β-Si₃N₄(0001) slab capped with 6.0 NH₂/nm² and 6.0 NH/nm², etch step (*N)2(*NH)Si(SH) + H2O(g) → (*N)2Si(OH)(SH)···*NH2 (H2O adding across the Si-N back bond (to *NH)), supercell cross-section 1.50 nm² | HSE06-D3(BJ)//r2SCAN+rVV10 with a CCSD(T) cluster correction (remark: r2SCAN+rVV10 missed its lab check on barriers) | activation barrier relative to the adsorbed reactants: 2.03 eV | transition state energy E_TS referenced to the free reactants: 1.64 eV | energy barrier for the reverse reaction: 0.82 eV
hydrogenated amorphous silicon carbonitride (SiCN:H) with 21% H (modelled as Si46N32C26H28), reaction Si-N + HF → Si-F + H-N of one molecule with one Si-N bond, at the bond with the lowest transition state found | r2SCAN on r2SCAN+rVV10 geometries (remark: barely checked against measurements; the glass is a bond-switching model; this glass's gap and easiest reactions may be those of defects; probably about 0.2 eV too low, to judge by coupled cluster on molecules) | activation barrier ΔE‡ referenced to the molecule's most stable precursor state at the bond: 0.26 eV